freestanding (100)-oriented ZrO2 thin film 6 cation layers thick, cut from the ferroelectric orthorhombic Pca2_1 phase, polar axis [001], HCl-covered surfaces (2 HCl/26 Å² each) by r2SCAN+rVV10 (remark: not checked against measurements) => interlayer spacing between cation layers 1 and 2 (numbered from the surface, averaged over both faces) 2.659 angstrom, interlayer spacing between cation layers 2 and 3 (numbered from the surface, averaged over both faces) 2.644 angstrom, interlayer spacing between cation layers 3 and 4 (numbered from the surface, averaged over both faces) 2.642 angstrom
freestanding (110)-oriented Hf0.5Zr0.5O2 thin film 8 cation layers thick, cut from the ferroelectric orthorhombic Pca2_1 phase, polar axis along c, alternating Hf/Zr layers, 3 extra O per 37 Å² on each face, bound as peroxide by r2SCAN+rVV10 (remark: not checked against measurements) => cation layer 1–2 spacing (numbering from the higher-E_vac side) 1.669 angstrom, cation layer 2–3 spacing (numbering from the higher-E_vac side) 2.014 angstrom, cation layer 3–4 spacing (numbering from the higher-E_vac side) 1.611 angstrom, cation layer 4–5 spacing (numbering from the higher-E_vac side) 2.038 angstrom, cation layer 5–6 spacing (numbering from the higher-E_vac side) 1.601 angstrom, cation layer 6–7 spacing (numbering from the higher-E_vac side) 2.015 angstrom
freestanding (100)-oriented HfO2 thin film 6 cation layers thick, cut from the ferroelectric orthorhombic Pca2_1 phase, polar axis [001], HCl-covered surfaces (2 HCl/25 Å² each) by r2SCAN+rVV10 (remark: not checked against measurements) => interlayer spacing between cation layers 1 and 2 (numbered from the surface, averaged over both faces) 2.637 angstrom, interlayer spacing between cation layers 2 and 3 (numbered from the surface, averaged over both faces) 2.620 angstrom, interlayer spacing between cation layers 3 and 4 (numbered from the surface, averaged over both faces) 2.617 angstrom